First-principles data

gaseous MoSF2⁻, quartet, anion of: difluorosulfidomolybdenum by PBE0-D3(BJ)//ωB97X-D3(BJ) => electronic energy difference E(doublet) − E(quartet) 0.35 eV